Calculations on a two-dimensional structure of ordered GeS₁.₅Te₀.₅ (biaxial in-plane strain ε = -1.6%) with GGA-PBEsol (remark: doubtful) yield an energy relative to the unstrained cell of 6.691 meV/atom. With PBEsol+D3(BJ), we obtain for orthorhombic Ca₂SnO₄ in Pbam (biaxial ε_∥ = -1.5%, (010) plane) an energy relative to the unstrained cell of 4.477 meV/atom and a mean in-plane stress, positive in tension of -3.804 GPa. Calculations on rhombohedral HfTeHI in R3m ([11̄00]–[0001] shear strain: +2.25%) with PET-OMAD-S+D3(BJ) (machine-learned potential) yield an energy relative to the unstrained cell of 0.910 meV/atom and a shear stress of 0.616 GPa. Calculations on triclinic ordered Cd₀.₂Mg₀.₂Zn₀.₆O in P1 (ε_[010] = -2.4%, uniaxial) with GGA-PBEsol yield an energy relative to the unstrained cell of 2.154 meV/atom and a uniaxial stress, positive in tension of -2.077 GPa. With GGA-PBEsol, we obtain for orthorhombic Al₂InAs₃ in Cmc2₁ (ε_[001] = +0.75%, uniaxial) an energy relative to the unstrained cell of 0.482 meV/atom and a uniaxial stress, positive in tension of 0.900 GPa. Calculations on rhombohedral ScZr₂Rh₄Zn in R3̄m (biaxial ε_∥ = -1.5%, (112̄0) plane) with PET-MAD-S 1.6 (machine-learned potential) yield an energy relative to the unstrained cell of 5.431 meV/atom and a mean in-plane stress, positive in tension of -3.669 GPa. Calculations on rhombohedral Pd₆BiAs in R3̄m (ε_[0001] = -0.75%, uniaxial) with MACE-MPA-0 (machine-learned potential) yield an energy relative to the unstrained cell of 0.456 meV/atom and a uniaxial stress, positive in tension of -1.177 GPa. With r²SCAN, we obtain for A15 Ti₃Ir (ε_[110] = +2.25%, uniaxial) an energy relative to the unstrained cell of -1.425 meV/atom and a uniaxial stress, positive in tension of 1.251 GPa. With PET-MAD-S 1.6 (machine-learned potential), we obtain for Mg2SnSiAs4 in I-4 (+1% biaxial strain in the (100) plane) an energy relative to the unstrained cell of 1.206 meV/atom and a mean in-plane stress, positive in tension of 0.742 GPa. Calculations on monoclinic ScOI in C2/m (biaxial ε_∥ = -3%, (100) plane) with r²SCAN+D3(BJ) (remark: doubtful: two programs disagree under rVV10) yield an energy relative to the unstrained cell of 21.47 meV/atom. Calculations on hexagonal CaAs in P6̄2m (ε_[0001] = +1%, uniaxial) with MACE-MPA-0 (machine-learned potential) yield an energy relative to the unstrained cell of 0.760 meV/atom and a uniaxial stress, positive in tension of 0.910 GPa. Calculations on Li2MgBr4 in Cmmm (+1.6% uniaxial strain along [010]) with GGA-PBEsol yield an energy relative to the unstrained cell of 0.521 meV/atom and a uniaxial stress, positive in tension of 0.482 GPa.